When ordered FeTe0.5Se1.5 in Pm is calculated with r2SCAN, the μ_0M_s is 0.001 T and the spin polarisation P(EF) is -12 %.
When Sr3YIr8 in R3m is calculated with r2SCAN, the μ_0M_s is 0.079 T and the spin polarisation P(EF) is -18 %.
We ran r2SCAN on CoRhAs in Pnma and found that its μ_0M_s is 0.25 T and its spin polarisation P(EF) is -48 %.
When ZrMnSb2 in P-3m1 is calculated with r2SCAN, the μ_0M_s is 0.52 T and the spin polarisation P(EF) is -8 %.